Computed values

- monoclinic hafnium dioxide (P2₁/c), sulfur–magnesium defect pair (S_O–Mg_Hf), charge -1, spin 1/2, on the O site with 3 Hf at a mean 2.08 Å, about C1 symmetry, nucleus: Hf with 6 O at 2.09 to 2.22 Å and 1 S at 2.47 Å, 2.47 Å from the atom with the most spin: DFT-HSE06 (remark: this charge is never the stable one; the isotropic part lacks core polarization) smallest-magnitude principal value of the ¹⁷⁷Hf hyperfine tensor -13.9 MHz, ¹⁷⁷Hf HFC principal value Aii (second largest in magnitude) -14.1 MHz, principal component of A(¹⁷⁷Hf) with the largest absolute value -15.8 MHz